Calculations on a two-atom system of uncharged Rb and Ir in free space (lowest electronic state found, head-on collision, by centre-of-mass energy) with scalar-relativistic ωB97M-V (remark: not checked against measurements; lacks spin-orbit coupling, which matters here) yield a classical turning point at 1 eV of 1.999 angstrom, a classical turning point at 3 eV of 1.852 angstrom, a classical turning point at 10 eV of 1.647 angstrom, a classical turning point at 30 eV of 1.433 angstrom and a classical turning point at 100 eV of 1.176 angstrom. Calculations on an isolated pair of neutral Na and Si atoms (lowest electronic state found, head-on collision, by centre-of-mass energy) with scalar-relativistic Hartree-Fock (remark: not checked against measurements) yield a classical turning point at 1000 eV of 0.3539 angstrom and a classical turning point at 3000 eV of 0.2175 angstrom. Calculations on a two-atom system of uncharged F and W in free space (lowest electronic state found, head-on collision, by centre-of-mass energy) with scalar-relativistic CCSD(T) (remark: not checked against measurements; lacks spin-orbit coupling, which matters here) yield a classical turning point at 1 eV of 1.410 angstrom, a classical turning point at 3 eV of 1.365 angstrom, a classical turning point at 10 eV of 1.259 angstrom, a classical turning point at 30 eV of 1.104 angstrom and a classical turning point at 100 eV of 0.890 angstrom. With scalar-relativistic MP2, we obtain for a two-atom system of uncharged Cl and Ge in free space (lowest electronic state found, head-on collision, by centre-of-mass energy) (remark: not checked against measurements) a classical turning point at 1000 eV of 0.512 angstrom. With scalar-relativistic ωB97M-V, we obtain for a two-atom system of uncharged Mg and Nb in free space (lowest electronic state found, head-on collision, by centre-of-mass energy) (remark: not checked against measurements) a classical turning point at 1 eV of 2.157 angstrom, a classical turning point at 3 eV of 1.922 angstrom, a classical turning point at 10 eV of 1.598 angstrom, a classical turning point at 30 eV of 1.300 angstrom, a classical turning point at 100 eV of 0.993 angstrom and a classical turning point at 300 eV of 0.719 angstrom. Calculations on an isolated pair of neutral Nb and Xe atoms (lowest electronic state found, head-on collision, by centre-of-mass energy) with scalar-relativistic PBE0 (remark: not checked against measurements) yield a classical turning point at 1 eV of 2.386 angstrom, a classical turning point at 3 eV of 2.168 angstrom, a classical turning point at 10 eV of 1.883 angstrom, a classical turning point at 30 eV of 1.595 angstrom, a classical turning point at 100 eV of 1.270 angstrom and a classical turning point at 300 eV of 0.978 angstrom. Calculations on a two-atom system of uncharged Rb and Rh in free space (lowest electronic state found, head-on collision, by centre-of-mass energy) with scalar-relativistic MP2 (remark: not checked against measurements) yield a classical turning point at 30 eV of 1.375 angstrom, a classical turning point at 100 eV of 1.128 angstrom, a classical turning point at 300 eV of 0.904 angstrom, a classical turning point at 1000 eV of 0.659 angstrom and a classical turning point at 3000 eV of 0.4688 angstrom. Calculations on an isolated pair of neutral Al atoms (lowest electronic state found, head-on collision, by centre-of-mass energy) with scalar-relativistic ωB97M-V (remark: not checked against measurements) yield a classical turning point at 1000 eV of 0.367 angstrom and a classical turning point at 3000 eV of 0.2257 angstrom. Calculations on an isolated pair of neutral Pt and Au atoms (lowest electronic state found, head-on collision, by centre-of-mass energy) with scalar-relativistic LDA (remark: not checked against measurements; lacks spin-orbit coupling, which matters here) yield a classical turning point at 1 eV of 1.912 angstrom, a classical turning point at 3 eV of 1.849 angstrom, a classical turning point at 10 eV of 1.708 angstrom, a classical turning point at 30 eV of 1.518 angstrom and a classical turning point at 100 eV of 1.267 angstrom. With scalar-relativistic ωB97M-V, we obtain for an isolated pair of neutral K and Pd atoms (lowest electronic state found, head-on collision, by centre-of-mass energy) (remark: not checked against measurements) a classical turning point at 1000 eV of 0.580 angstrom and a classical turning point at 3000 eV of 0.3954 angstrom. Calculations on a two-atom system of uncharged P and S in free space (lowest electronic state found, head-on collision, by centre-of-mass energy) with scalar-relativistic MP2 (remark: not checked against measurements) yield a classical turning point at 1000 eV of 0.4233 angstrom and a classical turning point at 3000 eV of 0.2573 angstrom. With scalar-relativistic CCSD(T), we obtain for an isolated pair of neutral S and Cl atoms (lowest electronic state found, head-on collision, by centre-of-mass energy) (remark: not checked against measurements) a classical turning point at 1 eV of 1.563 angstrom, a classical turning point at 3 eV of 1.499 angstrom, a classical turning point at 10 eV of 1.362 angstrom, a classical turning point at 30 eV of 1.182 angstrom, a classical turning point at 100 eV of 0.937 angstrom and a classical turning point at 300 eV of 0.667 angstrom. With scalar-relativistic r2SCAN, we obtain for an isolated pair of neutral H and Fe atoms (lowest electronic state found, head-on collision, by centre-of-mass energy) (remark: not checked against measurements) a classical turning point at 1000 eV of 0.1526 angstrom and a classical turning point at 3000 eV of 0.0750 angstrom. With scalar-relativistic PBE0, we obtain for a two-atom system of uncharged As and Au in free space (lowest electronic state found, head-on collision, by centre-of-mass energy) (remark: not checked against measurements) a classical turning point at 1 eV of 1.846 angstrom, a classical turning point at 3 eV of 1.765 angstrom, a classical turning point at 10 eV of 1.607 angstrom, a classical turning point at 30 eV of 1.407 angstrom, a classical turning point at 100 eV of 1.158 angstrom and a classical turning point at 300 eV of 0.927 angstrom. Calculations on an isolated pair of neutral Ga and Tc atoms (lowest electronic state found, head-on collision, by centre-of-mass energy) with scalar-relativistic MP2 (remark: not checked against measurements) yield a classical turning point at 1 eV of 1.875 angstrom, a classical turning point at 3 eV of 1.760 angstrom, a classical turning point at 10 eV of 1.567 angstrom, a classical turning point at 30 eV of 1.345 angstrom, a classical turning point at 100 eV of 1.075 angstrom and a classical turning point at 300 eV of 0.837 angstrom. With scalar-relativistic PBE0, we obtain for an isolated pair of neutral Y and Ir atoms (lowest electronic state found, head-on collision, by centre-of-mass energy) (remark: not checked against measurements; lacks spin-orbit coupling, which matters here) a classical turning point at 1 eV of 1.691 angstrom, a classical turning point at 3 eV of 1.648 angstrom, a classical turning point at 10 eV of 1.543 angstrom, a classical turning point at 30 eV of 1.385 angstrom and a classical turning point at 100 eV of 1.164 angstrom. With scalar-relativistic CCSD(T), we obtain for a two-atom system of uncharged S and W in free space (lowest electronic state found, head-on collision, by centre-of-mass energy) (remark: not checked against measurements; lacks spin-orbit coupling, which matters here) a classical turning point at 3 eV of 1.591 angstrom, a classical turning point at 10 eV of 1.476 angstrom, a classical turning point at 30 eV of 1.301 angstrom, a classical turning point at 100 eV of 1.048 angstrom and a classical turning point at 300 eV of 0.816 angstrom. Calculations on an isolated pair of neutral K and Lu atoms (lowest electronic state found, head-on collision, by centre-of-mass energy) with scalar-relativistic ωB97M-V (remark: not checked against measurements) yield a classical turning point at 1000 eV of 0.596 angstrom and a classical turning point at 3000 eV of 0.4247 angstrom. Calculations on a two-atom system of uncharged K and Cr in free space (lowest electronic state found, head-on collision, by centre-of-mass energy) with scalar-relativistic MP2 (remark: not checked against measurements) yield a classical turning point at 10 eV of 1.534 angstrom, a classical turning point at 30 eV of 1.229 angstrom, a classical turning point at 100 eV of 0.928 angstrom, a classical turning point at 300 eV of 0.703 angstrom, a classical turning point at 1000 eV of 0.4836 angstrom and a classical turning point at 3000 eV of 0.3231 angstrom. Calculations on a two-atom system of uncharged F and Tl in free space (lowest electronic state found, head-on collision, by centre-of-mass energy) with scalar-relativistic r2SCAN (remark: not checked against measurements) yield a classical turning point at 300 eV of 0.739 angstrom, a classical turning point at 1000 eV of 0.520 angstrom and a classical turning point at 3000 eV of 0.3527 angstrom. Calculations on a two-atom system of uncharged C and Ni in free space (lowest electronic state found, head-on collision, by centre-of-mass energy) with scalar-relativistic LDA (remark: not checked against measurements) yield a classical turning point at 1 eV of 1.155 angstrom, a classical turning point at 3 eV of 1.117 angstrom, a classical turning point at 10 eV of 1.020 angstrom, a classical turning point at 30 eV of 0.874 angstrom, a classical turning point at 100 eV of 0.686 angstrom and a classical turning point at 300 eV of 0.522 angstrom. Calculations on an isolated pair of neutral Au atoms (lowest electronic state found, head-on collision, by centre-of-mass energy) with scalar-relativistic r2SCAN (remark: not checked against measurements) yield a classical turning point at 1000 eV of 0.792 angstrom and a classical turning point at 3000 eV of 0.596 angstrom. With scalar-relativistic MP2, we obtain for an isolated pair of neutral N and In atoms (lowest electronic state found, head-on collision, by centre-of-mass energy) (remark: not checked against measurements) a classical turning point at 1000 eV of 0.4444 angstrom and a classical turning point at 3000 eV of 0.2853 angstrom. With scalar-relativistic MP2, we obtain for a two-atom system of uncharged Rh and Lu in free space (lowest electronic state found, head-on collision, by centre-of-mass energy) (remark: not checked against measurements; less sure, as one determinant describes the pair poorly; far from CCSD(T), as second order isn't enough) a classical turning point at 1 eV of 1.640 angstrom, a classical turning point at 3 eV of 1.602 angstrom and a classical turning point at 10 eV of 1.504 angstrom.